First-principles data

[PBE] Ca4CTeI2 [C2/m], (010) surface, 4.2 Å film: theoretical minimum direct band gap = 1.031 eV